W₆Fe₇ (0001) in R-3m, terminated by 3 Fe over W and, on the other side, terminated by W over Fe by DFT (r2SCAN) → avg. surface energy γs 3.10 J m⁻², average of the principal surface stresses (mean of both faces, tension positive) 1.3 N/m
Na₂PbI₄ in Cmmm, Li incorporated on the Pb sublattice by r2SCAN+rVV10 with HSE06 band edges (remark: further charges may be stable) → ZPL of the conduction-band-to-defect transition (initial charge state 0) 2.87 eV, reorganisation energy λ for electron capture by a centre of charge 0 1.06 eV, mean phonon energy Eph for capture of an electron by the 0 charge state 15 meV, lower bound on the electron–phonon coupling strength (Huang–Rhys S) for electron capture at defect charge 0 70.5, configuration-coordinate crossing-point barrier for electron capture by the 0 charge state 0.78 eV, peak emission energy Eem for electron capture at charge 0 (if radiative) 1.82 eV